Within DFT (r2SCAN), a dilute solid solution of zirconium in body-centered cubic W is found to have a W-site substitutional solution enthalpy of Zr of 0.20 eV, an E_sol(Zr_W) at the solubility limit of 0.60 eV, a misfit volume of substitutional zirconium on the tungsten sublattice of 4.1 Å³ and a Zr_W–vacancy binding energy of 0.23 eV.